Simulation summary

1. tetragonal RuCuAl4 (P4/mmm), neutral antisite Cu on the Ru sublattice (Cu_Ru), calculated in a cell of 24 atoms: r2SCAN average outward displacement of the defect's nearest neighbors 0.003 Å, largest displacement of a host atom 0.013 Å
2. orthorhombic CaNi5Al7 (Imm2), neutral antisite Ca on the Al sublattice (Ca_Al) (next to 5 Al, 2 Ca and 5 Ni), calculated in a cell of 26 atoms: r2SCAN average outward displacement of the defect's nearest neighbors 0.103 Å, largest displacement of a host atom 0.179 Å
3. VMo2NbO8 (Cmmm), neutral Mo vacancy, 24-atom cell: r2SCAN (remark: not the ground state) average outward displacement of the defect's nearest neighbors 0.125 Å, largest displacement of a host atom 0.217 Å
4. monoclinic CoPd3Ni4 (Pm), neutral vacancy on the Ni sublattice (V_Ni) (site 4 of 4), calculated in a cell of 32 atoms: PBEsol average outward displacement of the defect's nearest neighbors -0.013 Å, largest displacement of a host atom 0.109 Å
5. tetragonal YScCu (P4/nmm), neutral antisite Cu on the Sc sublattice (Cu_Sc), calculated in a cell of 24 atoms: r2SCAN average outward displacement of the defect's nearest neighbors -0.001 Å, largest displacement of a host atom 0.156 Å
6. rhombohedral Cd3ZnSTe3 (R3m), neutral antisite Cd on the Zn sublattice (Cd_Zn), calculated in a cell of 32 atoms: HSE06 average outward displacement of the defect's nearest neighbors 0.120 Å, largest displacement of a host atom 0.159 Å
7. cubic FeRhPdZn (F-43m), neutral vacancy on the Rh sublattice (V_Rh), calculated in a cell of 32 atoms: r2SCAN average outward displacement of the defect's nearest neighbors -0.054 Å, largest displacement of a host atom 0.079 Å
8. tetragonal Fe4Co3 (I4/mmm), neutral vacancy on the Fe sublattice (V_Fe) (next to 4 Co and 4 Fe), calculated in a cell of 35 atoms: PBEsol average outward displacement of the defect's nearest neighbors -0.058 Å, largest displacement of a host atom 0.076 Å